Simulation summary

PBEsol run on Mn₃FeAl₄ (P4/mmm, #123) finished: a = 2.832 Å, cell parameter along the c axis = 12.19 Å, volumetric mass density = 5.582 g cm⁻³, mean nearest-neighbor separation = 2.498 Å, min. Fe–1NN distance = 2.429 Å, longest Fe bond length in the first coordination shell = 2.429 Å
r2SCAN run on Ba3As2S8 (P-3m1), +0.75% biaxial strain in the (0001) plane finished: a = 6.832 Å, cell parameter along the c axis = 8.808 Å, volumetric mass density = 3.817 g cm⁻³, mean nearest-neighbor separation = 2.380 Å, min. Ba–1NN distance = 3.040 Å, longest Ba bond length in the first coordination shell = 3.637 Å
r2SCAN run on Fe7Ni (Pmmm), -0.75% biaxial strain in the (001) plane finished: a = 2.830 Å, b = 4.015 Å, cell parameter along the c axis = 8.118 Å, volumetric mass density = 8.095 g cm⁻³, mean nearest-neighbor separation = 2.456 Å, min. Ni–1NN distance = 2.456 Å
r2SCAN run on Ag3AuIn8 (P422) finished: a = 6.814 Å, cell parameter along the c axis = 5.795 Å, volumetric mass density = 8.882 g cm⁻³, mean nearest-neighbor separation = 2.927 Å